trigonal ScGaS₃ [P3m1, trigonal], under 0.5 GPa pressure
functional: PBE+D3(BJ)
V/N: 21 Å³/atom